dialuminum tritelluride (C2/m, No. 12)
functional: r2SCAN+D4
shear modulus: 8 GPa
Young's modulus: 19 GPa